DFT results

formula	symmetry	case	functional	remark	isotropic ⁷³Ge hyperfine constant [MHz]	anisotropic ⁷³Ge hyperfine coupling constant b (A∥ = a + 2b) [MHz]
diamond-cubic Ge	Fd-3m	Co on Ge's site, at the measured lattice, charge 0, spin 1/2, about C3v symmetry, nucleus: Ge with 4 Ge at 2.44 to 2.46 Å, 3.99 Å from the atom with the most spin, mean of 3 alike	DD-PBE0 on HSE06 geometries	may be spin-contaminated; the isotropic part lacks core polarization	-8.63	-0.06